First-principles data

- diffusion of subsurface F toward the Si-terminated tetragonal WSi$_2$(112) surface, the most weakly bound atom of an adsorbed layer of 9.7 F atoms/nm² (8 per cell), with the others left on the surface, from its most stable site up to 2.15 Å deep to that on the surface: rev-vdW-DF2 (remark: not checked against measurements; a host atom moved far off its site; metastable, as a structure with a displaced host atom lies lower; a lower minimum on the inner side makes the barrier from there higher; the saddle leads to a state with a displaced host atom; the saddle leads to a state with another adatom moved) frequency prefactor evaluated at 300 °C 5e+12 s⁻¹